First-principles data

rock-salt RbF [Fm-3m]
functional: DFT-PBEsol
remark: doubtful
reciprocal of the direction-averaged inverse hole effective mass: 2.721 mₑ

Hf2 In3 Sc1 [Cmmm]
functional: PET-MAD-S 1.6 (machine-learned potential)
heat of formation: -0.32 eV per atom